First-principles data

| crystal | space group | theory | elastic stiffness constant C$_{44}$ [GPa] | largest normal-mode wavenumber at the simulation cell's Brillouin-zone center [cm-1] |
|---|---|---|---|---|
| Re2WMoO12 | P4mm | MACE-MPA-0 (machine-learned potential) | 58.79 | 996.3 |